AuSbTe3 [P-3m1] was studied in r²SCAN+rVV10, where its density equals 8.23 g/cm³, its energy above competing phases equals 36 meV/atom, its cohesive energy equals 2.89 eV/atom and its states at Fermi level equals 0.28 per eV per atom.
Fe3GaO6 [Pna21] was studied in r²SCAN+U, where its density equals 5.22 g/cm³ and its energy above competing phases equals 15 meV/atom.
Within r²SCAN+rVV10, Zn6TeSe4O5(TeO3) [P21] (no spin) is found to have a density of 5.07 g/cm³ and a cohesive energy of 3.54 eV/atom.
GaNi3Si2 [P6/mmm] was studied in r²SCAN, where its density equals 6.47 g/cm³, its energy above competing phases equals 13 meV/atom, its cohesive energy equals 4.81 eV/atom and its states at Fermi level equals 0.31 per eV per atom.